Computed values

r2SCAN+rVV10 run on hydroxylated α-cristobalite SiO2(101) (single silanols, 4.9 OH/nm²), band of the Si-O stretch of OH bonded to Si (mixed with the bend of OH bonded to Si; motion of the slab's own bonds; the lower in wavenumber of 2 such; one mode per cell) at the reacting site before the step O-HfCl3* + Me2NNH2 → O-HfCl2(NHNMe2)* + HCl (earlier: HfCl4 binds at O-H and loses Cl as HCl), 1.6 nm² supercell (remark: not checked against measurements) finished: infrared intensity (per cell, field normal to the surface) = 7.1 km/mol